Simulation summary

formula & space group & case & method & remark & result & experiment \\
\hline
ruthenium metal & - & - & DFT-LDA & without LO-TO splitting & highest-frequency Γ mode without LO–TO splitting 270 cm^-1 & - \\
Rb$_{2}$AgZrOF$_{5}$ & I4mm & - & DFT (PBEsol) & without LO-TO splitting & highest-frequency Γ mode without LO–TO splitting 798 cm^-1 & - \\
CaBiS$_{3}$ & C2/m & constrained to the CaBiSe$_{3}$ lattice & DFT (PBEsol) & without LO-TO splitting & highest-frequency Γ mode without LO–TO splitting 402 cm^-1 & - \\
germanium(IV) sulfide & I-42d & under 2 GPa pressure & evGW@r2SCAN & - & calculated band gap E$_{g}$ 4.33 eV & GeS2 (phase not stated) at ambient pressure: band gap 3.4 eV \\